adsorbed Re 4-mer on clean rutile-type TiO2(110), most stable configuration found, no reaction with the surface | r2SCAN+rVV10 (remark: this method missed its lab check; rests on an intact structure that is metastable against reacting with the surface; depends on the slab's thickness) | per-atom dissociation energy of the supported cluster into isolated adatoms 2.25 eV | ΔE for detaching one adatom to infinite separation on the surface 3.12 eV | per-atom energy with the bulk metal as zero 2.97 eV | E_b = (E_slab + n E_atom − E_cluster/slab)/n 4.99 eV | fragmentation energy into adsorbed clusters of 2 and 2 atoms 2.68 eV
pristine Mo(110), C atom (bonded to 3 H and N) of intact adsorbed MeNH2, θ = 0.89 nm⁻² | r2SCAN+rVV10 | carbon–hydrogen bond length 1.09 Å | carbon–nitrogen bond length 1.48 Å | height h above the top non-H atom of the adsorbate-free slab 3.2 Å
amorphous In-Ga-Zn oxide (In:Ga:Zn = 5:1:6), Ga atom (bonded to 5 O; to 4 O without the defect; 3.27 Å from the defect) at an O vacancy (charge +2; the missing O was bonded to 4 Zn; nearest metals Zn at 2.0 Å, Zn at 2.1 Å, Zn at 2.1 Å, Zn at 2.3 Å and Ga at 3.3 Å) | r2SCAN (remark: such values missed their lab check; a learned potential made the glass) | ⁷¹Ga quadrupolar coupling constant C_Q -15.6 MHz | η_Q 0.56
Hf_1 on Ir(100) | transition-state theory on RPBE with r2SCAN+rVV10's prefactor (remark: the same calculation in r2SCAN+rVV10 missed its lab check on barriers; the prefactor is assumed, and may be tenfold off) | Γ_ex per path for adatom exchange with a surface atom at 25 °C 5e-13 s⁻¹ | Γ_ex per path for adatom exchange with a surface atom at 100 °C 4.4e-08 s⁻¹ | Γ_ex per path for adatom exchange with a surface atom at 250 °C 0.019 s⁻¹ | Γ_ex per path for adatom exchange with a surface atom at 400 °C 26 s⁻¹
amorphous In-Ga-Zn-O (In:Ga:Zn = 2:3:1), Ga atom (bonded to 4 O; 3.69 Å from the defect) at an O vacancy holding one H (charge -1; as H on metal; the missing O was bonded to 1 In, 2 Ga and 1 Zn; nearest metals Zn at 1.6 Å, Ga at 2.0 Å, Ga at 2.1 Å, In at 2.5 Å and Ga at 2.9 Å) | r2SCAN (remark: such values missed their lab check; a learned potential made the glass; it may ionize in a larger cell; metals trap two of the electrons, and in HSE06 such forms are almost never as stable as charge +1) | ⁷¹Ga quadrupolar coupling constant C_Q -17.1 MHz | η_Q 0.84
a rearranged form of bare monoclinic ZrO2(001), after replacing 8.4 O per nm² by 2 F each, 1.07 nm² cell | r2SCAN+rVV10 (remark: a rebuilt layer, which a real surface needn't reach) | mean net atomic charge (Bader) of added F with 2 Zr neighbors -0.74 e | mean F-Zr bond length for added F bonded to 2 Zr 2.098 Å
bare a-Al2O3 surface, C atom (in C2H5O; bonded to 2 H, O and C) of reacted EtOH (split into C2H5O (on Al) and H (on O)), θ = 0.90 nm⁻² | HSE06 ΔSCF on r2SCAN+rVV10 geometries (remark: not checked against measurements; one small patch, and a learned potential made the glass; other products may be lower) | core-level C 1s binding-energy shift relative to C bonded to 2 H, O and C in gaseous EtOH -0.57 eV
cubic diamond (C), In(C), M_tot = 2 μ_B at q = +1, M_tot = 1 μ_B at q = 0 | r2SCAN (remark: such energies were too low in their lab check) | vertical luminescence energy for conduction-band electron capture, initial defect charge +1 3.86 eV | Franck-Condon photoionization energy for electron release from charge 0 4.05 eV | vertical luminescence energy for valence-band hole capture, initial defect charge 0 0.31 eV | vertical valence-band-to-defect transition energy, initial charge +1 0.50 eV